Relaxed structures from a DFT study of Ni substituting for Al at the metastable form of the coincidence interface of RuAl(110) with O-terminated α-quartz SiO2(0001)

They can include metastable forms and reference structures, such as a clean host or a free molecule. Learned potentials proposed many of the starting structures, and made any amorphous part.

A periodic cell (Al65NiO72Ru66Si30, net moment 3.7 μB), relaxed in r2SCAN with the first 38 atoms held:
234
Lattice="0 8.4365 0 -14.9137 0 0 -0.3775 -0.368 24.6038" pbc="T T T"
Si -12.149 1.539 21.187
Si -7.109 1.477 21.15
Si -4.589 5.694 21.161
Si -9.642 5.775 21.164
Si -2.191 1.655 21.312
Si -14.53 5.957 21.252
O -5.841 2.028 22.003
O -3.254 6.054 22.018
O -13.243 0.809 22.143
O -10.845 1.827 22.109
O -10.687 4.999 22.146
O -5.65 5.104 22.238
O -13.221 6.101 22.187
O -8.434 6.204 22.179
O -8.008 0.705 22.294
O -0.905 1.721 22.322
O -3.345 1.263 22.426
O -0.666 5.483 22.448
Al -5.066 1.272 23.49
Al -14.29 1.354 23.508
Al -2.251 5.518 23.451
Ru -9.938 3.483 23.61
Ru -6.444 3.463 23.625
Al -11.145 5.762 23.739
Ru -9.379 7.643 23.668
Ru -12.75 7.711 23.694
Ru -3.587 7.673 23.72
Al -10.987 1.09 23.755
Al -8.199 1.656 23.828
Ru -0.695 3.489 23.822
Al -8.128 5.328 23.751
Al -14.022 5.457 23.793
Ru -6.732 7.784 23.785
Al -2.129 1.328 23.922
Ru -3.637 3.45 23.909
Al -5.231 5.747 23.873
Ru -0.716 7.587 23.914
Ru -12.616 3.34 23.998
Ru -6.24 1.718 1.111
Ru -12.249 1.821 1.059
Ru -3.24 5.91 1.118
Ru -9.245 5.96 1.144
Ru -9.261 1.728 1.19
Ru -0.25 1.704 1.21
Ru -3.34 1.763 1.192
Al -7.763 3.845 1.172
Ru -12.219 5.909 1.172
Ru -6.299 5.968 1.185
Ru -0.345 6.009 1.152
Al -10.743 8.052 1.161
Al -4.756 8.055 1.206
Al -1.742 3.82 1.308
Al -13.838 3.89 1.343
Al -10.624 3.871 1.322
Al -4.847 3.87 1.26
Al -13.657 8.063 1.264
Al -7.781 8.069 1.264
Al -1.857 8.107 1.285
Al -13.695 1.735 3.33
Al -10.769 1.746 3.311
Al -7.735 1.721 3.297
Al -4.812 1.749 3.32
Al -1.801 1.731 3.311
Ru -3.292 3.839 3.332
Ru -12.235 3.853 3.337
Ru -6.297 3.86 3.313
Al -13.74 5.961 3.312
Al -10.724 5.95 3.305
Al -7.795 5.977 3.303
Al -4.749 5.95 3.271
Al -1.805 5.961 3.314
Ru -12.219 8.059 3.306
Ru -9.273 8.079 3.312
Ru -6.257 8.06 3.318
Ru -3.301 8.071 3.319
Ru -0.298 8.066 3.33
Ru -9.221 3.832 3.352
Ru -0.315 3.841 3.394
Ru -3.301 1.743 5.429
Ru -0.301 1.74 5.429
Ru -9.259 1.767 5.442
Ru -6.267 1.752 5.449
Al -10.787 3.841 5.441
Al -4.778 3.851 5.415
Ru -9.262 5.93 5.444
Ru -0.325 5.948 5.428
Ru -12.236 5.954 5.422
Ru -6.262 5.959 5.38
Ru -3.279 5.959 5.423
Al -13.731 8.058 5.435
Al -10.754 8.066 5.419
Al -7.785 8.072 5.4
Al -4.751 8.073 5.412
Al -1.804 8.071 5.43
Ru -12.246 1.73 5.454
Al -13.693 3.846 5.479
Al -1.821 3.843 5.476
Al -7.74 3.85 5.451
Al -10.793 1.727 7.539
Al -7.751 1.734 7.524
Al -1.812 1.752 7.488
Al -13.761 5.947 7.473
Al -10.758 5.958 7.526
Al -7.707 5.985 7.455
Al -4.776 5.967 7.453
Ru -9.297 8.068 7.521
Ru -6.22 8.092 7.466
Ru -0.339 8.056 7.548
Al -13.749 1.734 7.562
Al -4.757 1.752 7.605
Ru -9.264 3.836 7.62
Ru -6.282 3.846 7.591
Ru -0.293 3.843 7.552
Ru -3.336 3.852 7.558
Al -1.809 5.954 7.599
Ru -12.258 8.042 7.556
Ru -3.269 8.071 7.554
Ru -12.196 3.851 7.673
Al -7.731 8.106 9.348
Al -1.81 3.969 9.5
Al -13.765 8.091 9.537
Ru -7.834 3.951 9.64
Ru -9.181 6.039 9.646
Al -4.737 8.159 9.605
Ru -9.336 1.716 9.66
Al -13.821 3.748 9.687
Al -4.834 3.804 9.709
Ru -12.32 5.856 9.693
Ru -6.173 6.008 9.651
Ru -3.425 5.958 9.712
Al -1.809 7.955 9.673
Al -10.903 8.054 9.666
Ru -12.265 1.746 9.791
Ru -6.306 1.741 9.786
Ru -0.45 1.721 9.781
Ru -3.154 1.772 9.793
Ni -10.541 3.939 9.774
Ru -0.187 5.942 9.829
Ru -10.733 5.819 11.493
Ru -9.141 7.995 11.519
Ru -6.81 8.2 11.544
Al -7.853 2.419 11.656
Ru -12.071 3.696 11.653
Al -1.846 5.73 11.702
Al -13.872 1.248 11.833
Al -4.672 1.648 11.79
Ru -10.749 1.731 11.803
Al -1.277 2.703 11.848
Al -6.819 5.575 11.942
Al -13.495 6.339 12.065
O -2.143 4.091 12.696
O -4.961 0.183 12.784
O -7.314 4.108 12.776
O -14.366 8.109 12.772
O -4.441 2.834 13.04
O -13.44 4.692 12.956
O -11.993 6.737 13.047
O -10.249 0.226 13.082
O -14.769 2.448 13.082
O -8.957 2.393 13.094
O -1.723 6.762 13.087
O -6.591 6.689 13.307
Si -3.363 3.711 13.792
Si -0.723 7.759 13.809
Si -13.949 3.565 14.004
Si -8.321 3.588 13.966
Si -11.193 7.745 14.02
Si -5.778 7.916 13.998
O -1.575 0.589 14.378
O -4.07 5.008 14.426
O -9.399 4.657 14.502
O -6.819 0.53 14.659
O -12.231 0.266 14.804
O -12.782 2.822 14.862
O -2.612 2.912 14.979
O -14.888 4.385 15.026
O -10.224 7.035 15.105
O -14.927 7.055 15.088
O -7.438 3.062 15.209
O -4.824 7.377 15.181
Si -2.004 1.565 15.604
Si -12.206 1.575 15.742
Si -9.561 5.711 15.732
Si -4.382 5.924 15.721
Si -7 1.63 15.821
Si -14.56 5.719 15.892
O -10.699 1.841 16.276
O -12.996 5.79 16.283
O -0.677 1.932 16.441
O -8.103 5.966 16.372
O -3.089 0.949 16.636
O -5.598 1.836 16.585
O -3.016 6.107 16.552
O -5.553 5.3 16.661
O -8.171 1.137 16.811
O -10.544 5.152 16.895
O -13.142 1.278 17.024
O -0.504 5.604 17.243
Si -9.631 1.417 17.434
Si -6.97 5.497 17.435
Si -4.421 1.239 17.508
Si -11.999 5.479 17.52
Si -14.62 1.47 17.636
Si -2.033 5.654 17.735
O -4.876 -0.149 18.184
O -10.054 0.041 18.165
O -7.397 4.12 18.181
O -15.171 0.092 18.271
O -12.534 4.19 18.33
O -2.443 4.19 18.25
O -9.549 2.627 18.5
O -11.966 6.741 18.531
O -6.86 6.651 18.561
O -4.161 2.299 18.703
O -14.58 2.593 18.795
O -2.091 6.721 18.945
Si -8.485 3.576 19.264
Si -5.911 7.727 19.292
Si -11.029 7.83 19.279
Si -3.401 3.544 19.367
Si -13.55 3.646 19.46
Si -1.118 7.888 19.475
O -6.784 0.488 19.917
O -11.912 0.584 19.906
O -4.417 4.65 19.934
O -9.238 4.835 19.92
O -14.417 4.849 20.098
O -2.064 0.555 20.163
O -7.817 2.754 20.47
O -10.227 7.124 20.484
O -5.104 7.071 20.51
O -12.729 2.948 20.649
O -2.497 3.069 20.628
O -15.019 7.335 20.599

A periodic cell (Al65NiO72Ru66Si30, net moment 6.4 μB), relaxed in r2SCAN with the first 38 atoms held:
234
Lattice="0 8.4365 0 -14.9137 0 0 -0.3775 -0.368 24.6038" pbc="T T T"
Si -12.149 1.539 21.187
Si -7.109 1.477 21.15
Si -4.589 5.694 21.161
Si -9.642 5.775 21.164
Si -2.191 1.655 21.312
Si -14.53 5.957 21.252
O -5.841 2.028 22.003
O -3.254 6.054 22.018
O -13.243 0.809 22.143
O -10.845 1.827 22.109
O -10.687 4.999 22.146
O -5.65 5.104 22.238
O -13.221 6.101 22.187
O -8.434 6.204 22.179
O -8.008 0.705 22.294
O -0.905 1.721 22.322
O -3.345 1.263 22.426
O -0.666 5.483 22.448
Al -5.066 1.272 23.49
Al -14.29 1.354 23.508
Al -2.251 5.518 23.451
Ru -9.938 3.483 23.61
Ru -6.444 3.463 23.625
Al -11.145 5.762 23.739
Ru -9.379 7.643 23.668
Ru -12.75 7.711 23.694
Ru -3.587 7.673 23.72
Al -10.987 1.09 23.755
Al -8.199 1.656 23.828
Ru -0.695 3.489 23.822
Al -8.128 5.328 23.751
Al -14.022 5.457 23.793
Ru -6.732 7.784 23.785
Al -2.129 1.328 23.922
Ru -3.637 3.45 23.909
Al -5.231 5.747 23.873
Ru -0.716 7.587 23.914
Ru -12.616 3.34 23.998
Ru -6.238 1.716 1.112
Ru -12.248 1.822 1.059
Ru -3.239 5.909 1.117
Ru -9.243 5.959 1.143
Ru -9.258 1.728 1.189
Ru -0.247 1.703 1.208
Ru -3.337 1.762 1.191
Al -7.76 3.844 1.172
Ru -12.217 5.907 1.171
Ru -6.297 5.967 1.186
Ru -0.341 6.009 1.151
Al -10.741 8.051 1.16
Al -4.753 8.054 1.207
Al -1.739 3.82 1.307
Al -13.835 3.889 1.344
Al -10.621 3.869 1.323
Al -4.846 3.869 1.262
Al -13.654 8.061 1.264
Al -7.778 8.068 1.264
Al -1.855 8.106 1.287
Al -13.69 1.734 3.332
Al -10.766 1.746 3.309
Al -7.731 1.716 3.297
Al -4.808 1.749 3.319
Al -1.793 1.727 3.31
Ru -3.283 3.837 3.331
Ru -12.229 3.852 3.341
Ru -6.297 3.857 3.318
Al -10.721 5.947 3.304
Al -4.744 5.945 3.272
Al -13.733 5.959 3.313
Al -7.794 5.976 3.299
Al -1.797 5.961 3.312
Ru -12.214 8.058 3.306
Ru -9.273 8.077 3.309
Ru -6.251 8.056 3.319
Ru -3.299 8.069 3.322
Ru -0.29 8.064 3.332
Ru -9.216 3.83 3.354
Ru -0.31 3.84 3.393
Ru -3.294 1.732 5.43
Ru -0.292 1.739 5.429
Ru -9.257 1.754 5.434
Al -4.762 3.849 5.4
Ru -9.257 5.937 5.437
Ru -0.314 5.947 5.43
Ru -12.228 5.953 5.426
Ru -6.262 5.958 5.379
Ru -3.265 5.966 5.42
Al -13.727 8.056 5.446
Al -10.754 8.063 5.421
Al -7.775 8.07 5.403
Al -4.75 8.068 5.42
Al -1.789 8.07 5.427
Ru -12.236 1.727 5.457
Ru -6.259 1.741 5.451
Al -13.691 3.845 5.479
Al -10.772 3.84 5.453
Al -7.744 3.844 5.462
Al -1.814 3.841 5.475
Al -4.761 5.959 7.426
Al -7.747 1.726 7.518
Al -1.803 1.749 7.475
Al -10.749 5.944 7.536
Al -13.754 5.953 7.49
Al -7.706 5.973 7.461
Ru -9.289 8.053 7.512
Ru -6.195 8.075 7.499
Al -13.746 1.726 7.568
Al -10.771 1.736 7.553
Al -4.746 1.737 7.604
Ru -12.222 3.848 7.644
Ru -9.223 3.842 7.601
Ru -6.235 3.834 7.567
Ru -3.324 3.848 7.558
Ru -0.291 3.84 7.557
Al -1.798 5.951 7.587
Ru -12.249 8.046 7.564
Ru -3.284 8.068 7.589
Ru -0.349 8.057 7.56
Al -7.743 8.093 9.348
Al -1.811 3.985 9.501
Al -13.764 8.086 9.546
Ru -7.693 3.971 9.619
Ru -6.106 6.045 9.624
Ni -4.722 8.19 9.636
Ru -9.283 1.698 9.672
Al -13.803 3.754 9.69
Al -10.582 3.828 9.734
Al -4.796 3.808 9.726
Ru -12.331 5.907 9.739
Ru -9.165 6 9.696
Ru -3.448 5.983 9.678
Al -10.857 8.046 9.651
Al -1.836 7.962 9.694
Ru -12.273 1.707 9.811
Ru -6.284 1.742 9.767
Ru -0.457 1.724 9.789
Ru -3.135 1.77 9.752
Ru -0.208 5.942 9.827
Ru -6.789 8.216 11.511
Ru -10.719 5.89 11.559
Ru -9.127 8.027 11.565
Al -7.822 2.451 11.655
Ru -12.112 3.697 11.685
Al -1.909 5.727 11.693
Al -13.898 1.262 11.849
Al -4.636 1.564 11.753
Ru -10.749 1.77 11.81
Al -1.274 2.731 11.848
Al -7.177 5.67 11.86
Al -13.499 6.372 12.101
O -7.359 4.14 12.745
O -2.169 4.091 12.695
O -4.96 0.119 12.767
O -14.387 8.108 12.775
O -4.415 2.752 13.011
O -13.509 4.74 12.972
O -10.278 0.254 13.096
O -8.947 2.388 13.089
O -14.789 2.462 13.096
O -12.023 6.755 13.115
O -1.747 6.761 13.073
O -6.689 6.708 13.254
Si -3.389 3.675 13.78
Si -0.75 7.753 13.807
Si -13.973 3.588 14.011
Si -8.33 3.599 13.958
Si -5.823 7.883 13.971
Si -11.205 7.772 14.054
O -1.596 0.584 14.373
O -4.123 4.956 14.416
O -9.411 4.661 14.508
O -6.82 0.538 14.639
O -12.243 0.292 14.835
O -12.789 2.851 14.857
O -2.625 2.906 14.98
O -14.91 4.378 15.059
O -14.952 7.049 15.082
O -10.218 7.056 15.121
O -7.426 3.072 15.185
O -4.887 7.322 15.156
Si -2.021 1.558 15.603
Si -9.57 5.719 15.738
Si -4.413 5.884 15.706
Si -12.218 1.613 15.754
Si -7.004 1.636 15.802
Si -14.579 5.724 15.902
O -10.71 1.875 16.284
O -13.015 5.806 16.292
O -0.696 1.924 16.444
O -8.11 5.963 16.379
O -3.038 6.089 16.523
O -3.107 0.936 16.629
O -5.61 1.837 16.581
O -5.563 5.269 16.676
O -8.185 1.154 16.788
O -10.559 5.158 16.893
O -13.154 1.318 17.036
O -0.524 5.624 17.252
Si -9.64 1.423 17.429
Si -6.979 5.486 17.442
Si -4.436 1.236 17.504
Si -12.014 5.482 17.522
Si -14.637 1.477 17.641
Si -2.06 5.661 17.723
O -10.067 0.038 18.146
O -4.893 -0.152 18.178
O -7.413 4.108 18.181
O -2.458 4.196 18.247
O -15.174 0.091 18.272
O -12.55 4.186 18.322
O -9.556 2.613 18.518
O -11.972 6.736 18.542
O -6.866 6.638 18.571
O -4.166 2.295 18.7
O -14.604 2.597 18.805
O -2.123 6.737 18.927
Si -8.493 3.569 19.271
Si -5.919 7.722 19.293
Si -11.028 7.829 19.275
Si -3.408 3.541 19.365
Si -13.56 3.643 19.459
Si -1.131 7.885 19.468
O -6.791 0.484 19.918
O -11.907 0.583 19.908
O -4.423 4.646 19.936
O -9.245 4.83 19.922
O -14.418 4.848 20.101
O -2.067 0.555 20.163
O -7.816 2.757 20.478
O -10.217 7.126 20.477
O -5.104 7.071 20.509
O -12.73 2.944 20.643
O -2.501 3.067 20.624
O -15.034 7.326 20.592

A periodic cell (Al65NiO72Ru66Si30, net moment 6.4 μB), relaxed in r2SCAN with the first 38 atoms held:
234
Lattice="0 8.4365 0 -14.9137 0 0 -0.3775 -0.368 24.6038" pbc="T T T"
Si -12.149 1.539 21.187
Si -7.109 1.477 21.15
Si -4.589 5.694 21.161
Si -9.642 5.775 21.164
Si -2.191 1.655 21.312
Si -14.53 5.957 21.252
O -5.841 2.028 22.003
O -3.254 6.054 22.018
O -13.243 0.809 22.143
O -10.845 1.827 22.109
O -10.687 4.999 22.146
O -5.65 5.104 22.238
O -13.221 6.101 22.187
O -8.434 6.204 22.179
O -8.008 0.705 22.294
O -0.905 1.721 22.322
O -3.345 1.263 22.426
O -0.666 5.483 22.448
Al -5.066 1.272 23.49
Al -14.29 1.354 23.508
Al -2.251 5.518 23.451
Ru -9.938 3.483 23.61
Ru -6.444 3.463 23.625
Al -11.145 5.762 23.739
Ru -9.379 7.643 23.668
Ru -12.75 7.711 23.694
Ru -3.587 7.673 23.72
Al -10.987 1.09 23.755
Al -8.199 1.656 23.828
Ru -0.695 3.489 23.822
Al -8.128 5.328 23.751
Al -14.022 5.457 23.793
Ru -6.732 7.784 23.785
Al -2.129 1.328 23.922
Ru -3.637 3.45 23.909
Al -5.231 5.747 23.873
Ru -0.716 7.587 23.914
Ru -12.616 3.34 23.998
Ru -6.237 1.714 1.111
Ru -12.247 1.821 1.059
Ru -3.238 5.906 1.115
Ru -9.243 5.957 1.143
Ru -9.256 1.726 1.189
Ru -0.246 1.7 1.209
Ru -3.337 1.76 1.19
Al -7.759 3.843 1.171
Ru -12.215 5.905 1.17
Ru -6.297 5.966 1.185
Ru -0.34 6.008 1.152
Al -10.74 8.05 1.16
Al -4.752 8.052 1.207
Al -1.736 3.816 1.307
Al -13.834 3.887 1.345
Al -10.62 3.867 1.323
Al -4.846 3.866 1.263
Al -13.653 8.06 1.264
Al -7.779 8.066 1.264
Al -1.854 8.104 1.286
Al -13.688 1.729 3.334
Al -10.763 1.742 3.309
Al -7.729 1.712 3.299
Al -4.807 1.743 3.319
Al -1.792 1.724 3.312
Ru -12.227 3.846 3.341
Ru -3.282 3.832 3.329
Ru -6.297 3.853 3.316
Al -10.718 5.942 3.304
Al -4.744 5.943 3.268
Al -13.729 5.955 3.31
Al -7.793 5.973 3.298
Al -1.796 5.955 3.307
Ru -12.211 8.054 3.305
Ru -9.271 8.073 3.312
Ru -6.252 8.053 3.317
Ru -3.295 8.065 3.32
Ru -0.289 8.06 3.33
Ru -9.213 3.825 3.353
Ru -0.308 3.835 3.395
Ru -9.254 1.744 5.438
Ru -3.292 1.722 5.432
Ru -0.29 1.723 5.436
Al -4.761 3.842 5.398
Ru -12.224 5.944 5.423
Ru -9.253 5.93 5.441
Ru -6.262 5.945 5.375
Ru -0.312 5.946 5.425
Ru -3.263 5.959 5.411
Al -13.718 8.048 5.441
Al -10.753 8.054 5.425
Al -7.765 8.063 5.408
Al -4.755 8.061 5.409
Al -1.788 8.063 5.432
Ru -12.231 1.719 5.457
Ru -6.257 1.743 5.453
Al -13.688 3.835 5.475
Al -10.766 3.832 5.452
Al -7.746 3.836 5.466
Al -1.811 3.831 5.47
Al -4.768 5.96 7.407
Al -7.742 1.719 7.528
Al -1.805 1.749 7.49
Ru -3.325 3.843 7.55
Al -13.746 5.942 7.472
Al -10.749 5.935 7.537
Al -7.695 5.965 7.471
Ru -9.287 8.043 7.514
Ru -6.195 8.077 7.49
Al -13.741 1.715 7.56
Al -10.768 1.725 7.556
Al -4.736 1.73 7.601
Ru -12.218 3.838 7.642
Ru -9.222 3.834 7.605
Ru -6.233 3.826 7.573
Ru -0.283 3.828 7.55
Al -1.786 5.935 7.576
Ru -12.255 8.034 7.568
Ru -0.357 8.044 7.587
Ru -3.232 8.055 7.575
Al -7.744 8.056 9.348
Al -1.799 3.942 9.488
Ru -7.7 3.948 9.631
Ru -3.431 5.936 9.628
Al -13.782 8.076 9.561
Al -4.655 8.16 9.639
Ru -9.277 1.682 9.675
Al -13.8 3.732 9.684
Al -10.591 3.81 9.738
Al -4.798 3.764 9.723
Ru -12.356 5.896 9.737
Ru -9.164 5.972 9.697
Ru -6.094 6.01 9.656
Al -10.861 8.027 9.653
Ni -1.841 7.953 9.703
Ru -12.272 1.69 9.807
Ru -6.282 1.708 9.791
Ru -0.446 1.698 9.76
Ru -3.13 1.764 9.8
Ru -0.213 5.927 9.773
Ru -6.832 8.245 11.529
Al -1.919 5.754 11.649
Ru -10.727 5.883 11.552
Ru -9.149 8.007 11.571
Al -7.849 2.457 11.676
Ru -12.133 3.682 11.679
Al -13.921 1.274 11.842
Al -4.624 1.625 11.813
Ru -10.756 1.758 11.806
Al -1.363 2.675 11.83
Al -7.162 5.681 11.888
Al -13.482 6.375 12.11
O -2.193 4.106 12.662
O -4.962 0.156 12.782
O -7.383 4.155 12.764
O -14.381 8.105 12.766
O -13.544 4.734 12.949
O -1.734 6.762 13.043
O -10.291 0.246 13.097
O -8.975 2.401 13.108
O -14.834 2.456 13.078
O -4.474 2.824 13.059
O -12.019 6.732 13.139
O -6.679 6.729 13.272
Si -3.388 3.719 13.781
Si -0.749 7.752 13.794
Si -14.01 3.581 13.989
Si -8.355 3.612 13.974
Si -5.823 7.913 13.983
Si -11.212 7.768 14.066
O -1.602 0.576 14.37
O -4.084 5.01 14.433
O -9.434 4.676 14.52
O -6.827 0.565 14.642
O -12.255 0.291 14.835
O -12.82 2.843 14.832
O -2.613 2.916 14.952
O -14.928 4.376 15.05
O -14.956 7.044 15.069
O -10.222 7.074 15.143
O -7.452 3.091 15.204
O -4.892 7.358 15.176
Si -2.031 1.564 15.589
Si -12.239 1.619 15.743
Si -4.413 5.921 15.724
Si -7.024 1.652 15.812
Si -9.58 5.731 15.753
Si -14.589 5.72 15.893
O -10.733 1.888 16.281
O -13.025 5.798 16.289
O -0.715 1.925 16.444
O -8.118 5.968 16.389
O -3.131 0.955 16.607
O -5.637 1.85 16.604
O -3.05 6.129 16.558
O -5.569 5.283 16.672
O -8.211 1.152 16.781
O -10.568 5.167 16.907
O -13.171 1.326 17.029
O -0.533 5.626 17.245
Si -9.662 1.428 17.424
Si -6.983 5.489 17.445
Si -4.448 1.242 17.503
Si -12.028 5.483 17.526
Si -14.652 1.479 17.639
Si -2.061 5.666 17.734
O -10.087 0.042 18.14
O -4.893 -0.151 18.176
O -7.413 4.109 18.182
O -2.465 4.196 18.241
O -15.183 0.09 18.27
O -12.561 4.185 18.323
O -9.564 2.618 18.514
O -11.991 6.738 18.546
O -6.866 6.639 18.576
O -4.166 2.293 18.703
O -14.616 2.596 18.807
O -2.11 6.723 18.954
Si -8.497 3.567 19.269
Si -5.917 7.723 19.293
Si -11.038 7.827 19.273
Si -3.409 3.541 19.364
Si -13.568 3.64 19.46
Si -1.125 7.884 19.476
O -6.788 0.485 19.919
O -11.912 0.582 19.91
O -4.423 4.645 19.938
O -9.244 4.829 19.924
O -14.425 4.847 20.102
O -2.067 0.552 20.167
O -7.821 2.752 20.475
O -10.221 7.122 20.471
O -5.1 7.072 20.509
O -12.736 2.943 20.643
O -2.498 3.066 20.622
O -15.021 7.333 20.597

A periodic cell (Al65NiO72Ru66Si30, net moment 3.4 μB), relaxed in r2SCAN with the first 38 atoms held:
234
Lattice="0 8.4365 0 -14.9137 0 0 -0.3775 -0.368 24.6038" pbc="T T T"
Si -12.149 1.539 21.187
Si -7.109 1.477 21.15
Si -4.589 5.694 21.161
Si -9.642 5.775 21.164
Si -2.191 1.655 21.312
Si -14.53 5.957 21.252
O -5.841 2.028 22.003
O -3.254 6.054 22.018
O -13.243 0.809 22.143
O -10.845 1.827 22.109
O -10.687 4.999 22.146
O -5.65 5.104 22.238
O -13.221 6.101 22.187
O -8.434 6.204 22.179
O -8.008 0.705 22.294
O -0.905 1.721 22.322
O -3.345 1.263 22.426
O -0.666 5.483 22.448
Al -5.066 1.272 23.49
Al -14.29 1.354 23.508
Al -2.251 5.518 23.451
Ru -9.938 3.483 23.61
Ru -6.444 3.463 23.625
Al -11.145 5.762 23.739
Ru -9.379 7.643 23.668
Ru -12.75 7.711 23.694
Ru -3.587 7.673 23.72
Al -10.987 1.09 23.755
Al -8.199 1.656 23.828
Ru -0.695 3.489 23.822
Al -8.128 5.328 23.751
Al -14.022 5.457 23.793
Ru -6.732 7.784 23.785
Al -2.129 1.328 23.922
Ru -3.637 3.45 23.909
Al -5.231 5.747 23.873
Ru -0.716 7.587 23.914
Ru -12.616 3.34 23.998
Ru -6.239 1.711 1.11
Ru -12.249 1.818 1.058
Ru -3.241 5.901 1.116
Ru -9.245 5.954 1.143
Ru -9.259 1.723 1.188
Ru -0.249 1.698 1.21
Ru -3.338 1.758 1.19
Al -7.762 3.841 1.172
Ru -12.218 5.903 1.17
Ru -6.299 5.963 1.185
Ru -0.343 6.003 1.153
Al -10.742 8.048 1.159
Al -4.752 8.049 1.207
Al -1.739 3.813 1.307
Al -13.836 3.884 1.343
Al -10.624 3.864 1.324
Al -4.85 3.863 1.261
Al -13.657 8.057 1.263
Al -7.782 8.062 1.264
Al -1.857 8.099 1.284
Al -13.693 1.723 3.332
Al -10.768 1.738 3.305
Al -7.736 1.706 3.295
Al -4.809 1.736 3.317
Al -1.799 1.718 3.307
Ru -12.235 3.84 3.342
Ru -6.298 3.846 3.317
Ru -3.288 3.827 3.328
Al -13.735 5.95 3.31
Al -10.725 5.936 3.302
Al -4.75 5.937 3.269
Al -1.802 5.949 3.307
Al -7.794 5.967 3.3
Ru -12.216 8.049 3.303
Ru -6.256 8.048 3.316
Ru -9.277 8.066 3.309
Ru -3.299 8.055 3.321
Ru -0.295 8.053 3.331
Ru -9.218 3.821 3.353
Ru -0.314 3.828 3.393
Ru -9.261 1.738 5.432
Ru -6.266 1.734 5.443
Ru -3.295 1.722 5.422
Ru -0.302 1.723 5.426
Al -4.763 3.831 5.41
Ru -12.236 5.937 5.422
Ru -9.263 5.923 5.435
Ru -6.26 5.935 5.378
Ru -3.271 5.939 5.416
Ru -0.324 5.929 5.427
Al -13.727 8.041 5.439
Al -10.759 8.047 5.422
Al -7.777 8.053 5.401
Al -4.756 8.052 5.414
Al -1.797 8.05 5.428
Ru -12.238 1.712 5.454
Al -13.702 3.826 5.484
Al -10.777 3.825 5.451
Al -7.751 3.83 5.462
Al -1.817 3.823 5.481
Al -4.763 5.947 7.442
Al -13.74 1.709 7.548
Al -7.749 1.708 7.518
Al -1.812 1.721 7.484
Al -13.762 5.93 7.476
Al -10.758 5.924 7.528
Al -7.714 5.956 7.456
Ru -9.3 8.038 7.516
Ru -3.266 8.047 7.541
Ru -0.334 8.035 7.545
Ru -6.225 8.059 7.475
Al -10.779 1.721 7.55
Al -4.756 1.718 7.579
Ru -12.231 3.832 7.642
Ru -9.232 3.823 7.598
Ru -6.248 3.82 7.572
Ru -3.32 3.828 7.569
Ru -0.304 3.818 7.569
Al -1.802 5.923 7.607
Ru -12.249 8.023 7.566
Al -7.753 8.05 9.354
Ru -7.735 3.936 9.628
Al -1.801 3.913 9.581
Al -13.762 8.07 9.553
Al -4.729 8.126 9.596
Ru -9.29 1.682 9.669
Ru -0.442 1.653 9.705
Al -13.812 3.716 9.698
Al -10.602 3.809 9.721
Al -4.818 3.758 9.701
Ru -12.361 5.88 9.728
Ru -3.433 5.93 9.692
Ru -9.195 5.974 9.681
Ru -6.151 5.982 9.657
Al -1.813 7.921 9.679
Al -10.884 8.028 9.663
Ru -12.282 1.7 9.829
Ru -6.298 1.694 9.781
Ru -3.164 1.718 9.753
Ru -0.198 5.919 9.818
Ru -10.731 5.903 11.536
Ru -6.835 8.202 11.546
Ru -9.155 8.03 11.558
Al -7.814 2.425 11.678
Ni -1.695 2.547 11.663
Ru -12.1 3.726 11.691
Al -1.879 5.665 11.739
Al -4.616 1.606 11.803
Ru -10.736 1.797 11.78
Al -14.156 1.265 11.867
Al -6.74 5.569 11.965
Al -13.521 6.392 12.141
O -2.265 4.166 12.691
O -4.944 0.138 12.769
O -7.275 4.108 12.781
O -14.441 8.059 12.765
O -13.496 4.745 12.968
O -10.286 0.293 13.083
O -8.952 2.436 13.092
O -4.471 2.789 13.06
O -12.018 6.787 13.101
O -1.813 6.791 13.055
O -14.605 2.367 13.186
O -6.616 6.714 13.312
Si -3.399 3.711 13.79
Si -0.803 7.743 13.818
Si -13.919 3.565 14.02
Si -8.309 3.624 13.97
Si -11.214 7.812 14.046
Si -5.773 7.926 14.003
O -1.62 0.58 14.397
O -4.174 4.971 14.448
O -9.372 4.726 14.475
O -6.796 0.572 14.644
O -12.25 0.346 14.808
O -12.67 2.953 14.904
O -2.638 2.932 14.99
O -14.876 4.353 15.06
O -14.991 7.017 15.071
O -10.227 7.094 15.114
O -7.459 3.085 15.228
O -4.843 7.373 15.194
Si -2.02 1.587 15.603
Si -9.57 5.756 15.724
Si -4.412 5.912 15.732
Si -12.186 1.654 15.754
Si -6.993 1.652 15.825
Si -14.581 5.705 15.895
O -10.669 1.845 16.29
O -13.02 5.838 16.291
O -0.689 1.937 16.442
O -8.122 5.997 16.393
O -3.029 6.087 16.54
O -3.094 0.963 16.65
O -5.596 1.863 16.593
O -5.574 5.318 16.7
O -8.151 1.133 16.818
O -10.565 5.168 16.862
O -13.137 1.346 17.026
O -0.516 5.599 17.253
Si -9.612 1.407 17.445
Si -4.427 1.246 17.515
Si -12.014 5.493 17.509
Si -6.994 5.511 17.456
Si -14.623 1.489 17.63
Si -2.047 5.654 17.731
O -4.897 -0.147 18.175
O -10.038 0.028 18.171
O -7.416 4.124 18.184
O -15.151 0.1 18.271
O -12.543 4.198 18.317
O -2.454 4.194 18.262
O -9.544 2.608 18.523
O -11.959 6.739 18.539
O -6.885 6.652 18.595
O -4.17 2.291 18.726
O -14.595 2.603 18.802
O -2.101 6.739 18.929
Si -8.49 3.572 19.274
Si -5.917 7.728 19.296
Si -11.023 7.828 19.282
Si -3.408 3.542 19.375
Si -13.551 3.649 19.453
Si -1.113 7.894 19.463
O -6.787 0.492 19.919
O -11.905 0.583 19.909
O -4.426 4.648 19.938
O -9.25 4.831 19.921
O -14.413 4.849 20.103
O -2.055 0.562 20.159
O -7.812 2.764 20.485
O -10.225 7.127 20.494
O -5.1 7.075 20.512
O -12.725 2.946 20.64
O -2.504 3.073 20.64
O -15.026 7.331 20.596
